formula	space group	method	bulk modulus [GPa]
Pb2SiGe5	Cm	DFT (PBEsol)	53